[RPBE//r2SCAN+rVV10] a-SiO₂ slab carrying 1.4 free OH per nm² of surface, etch step (*O)Si(OH)3 + H2O(g) → *OH + Si(OH)4(g) (H2O breaking the last Si-O back bond; once the site has reacted with 2 H2O), Si site, reactant r(Si-O) = 1.61, 1.63, 1.63, 1.63 Å, rupture of the 1.63 Å bond, A_cell = 1.45 nm² (remark: r2SCAN+rVV10 missed its lab check on barriers; one patch of a glass that a learned potential made; one site of one small amorphous model; the reference surface relaxed to a lower form; the surface is metastable, as it has a lower form): E_act (adsorbed reactants → TS) = 1.74 eV, relative TS energy (separated reactants = 0) = 1.37 eV, energy barrier for the back reaction from the adsorbed product complex = 1.19 eV, overall barrier height (greatest energy of any state above any preceding one, desorption steps included) = 1.74 eV
[HSE06-D3(BJ)//r2SCAN+rVV10 with a CCSD(T) cluster correction] β-Si₃N₄(0001) surface with 6.0 Si-H and 6.0 NH groups per nm², etch step (*N)2(*NH)SiH + HF(g) → (*N)(*NH)SiHF + *NH (HF breaking the Si-N back bond (to *N)), lateral cell size: 1.50 nm² (remark: r2SCAN+rVV10 missed its lab check on barriers): E_act (adsorbed reactants → TS) = 1.03 eV, relative TS energy (separated reactants = 0) = 0.61 eV, Ea,rev = 0.55 eV